Within PET-OMat-S+D3(BJ) (machine-learned potential), SbNS2Cl6 (space group Immm) (at 0.5 GPa) is found to have a lowest Γ-point phonon frequency excluding acoustic modes (imaginary reported as negative) of -44.01 cm^-1.